Simulation summary

Crystal & System & Functional & Remark & Length of the Cl-Ge bond to the substrate [Å] & Vertical offset Δz from the highest non-H atom of the pre-adsorption surface [Å] \\
\hline
bare (100)-oriented germanium surface with asymmetric dimers in a primitive (2×2) pattern & Cl atom (bonded to Ge of the surface; one of 2 alike) of the adsorbed product of the step MoO2Cl* → MoO2* + Cl* (earlier: MoO2Cl2 dissociates at its bond to Cl), at a coverage of 0.78/nm² & r²SCAN+rVV10 & the product may have lower forms & 2.18 & 1.5 \\